Simulation summary

compound	case	theory	remark	result
2H-MoTe2:Ge (P63/mmc, [Ge] = 5.4×10²⁰ cm⁻³, 2.08% of Te sites)	layered bulk, neutral dopants in a periodic supercell, undoped r2SCAN+rVV10 lattice parameters, without SOC	r²SCAN on r²SCAN+rVV10 geometries	not checked against measurements	K electron valley energy relative to the conduction band bottom in the undoped host 0.139 eV; change on doping in the energy of the conduction valley at K relative to the band edge 0.003 eV; undoped-host depth of the valence-band extremum at K below the valence-band edge 0.071 eV; doped-minus-undoped depth of the valence valley at K below the valence band edge 0.002 eV
2H-MoTe2:F (P63/mmc, [F] = 5.4×10²⁰ cm⁻³, 2.08% of Te sites)	bulk vdW solid, neutral dopant array, undoped-host lattice parameters from r2SCAN+rVV10, site point group m, SOC off	LAK on r²SCAN+rVV10 geometries	not checked against measurements; another form is close in energy, and other methods may prefer it	K electron valley energy relative to the conduction band bottom in the undoped host 0.172 eV; change on doping in the energy of the conduction valley at K relative to the band edge -0.041 eV; undoped-host depth of the valence-band extremum at K below the valence-band edge 0.025 eV; doped-minus-undoped depth of the valence valley at K below the valence band edge 0.016 eV
F-doped 2H-MoTe2 (P63/mmc, 6.25% of Te sites substituted, 1.6×10²¹ cm⁻³)	bulk layered, fixed cell of the undoped crystal (r2SCAN+rVV10), periodic neutral dopants, 3m site, SOC excluded	HSE06 on r²SCAN+rVV10 geometries	not checked against measurements; another form is close in energy, and other methods may prefer it	K electron valley energy relative to the conduction band bottom in the undoped host 0.175 eV; undoped-host depth of the valence-band extremum at K below the valence-band edge 0.054 eV
O-doped 2H-MoS2 (P63/mmc, 6.25% of S sites substituted, 2.3×10²¹ cm⁻³)	layered bulk, neutral dopants in a periodic supercell, undoped r2SCAN+rVV10 lattice parameters, without SOC	r²SCAN on r²SCAN+rVV10 geometries	not checked against measurements	K electron valley energy relative to the conduction band bottom in the undoped host 0.065 eV; change on doping in the energy of the conduction valley at K relative to the band edge -0.199 eV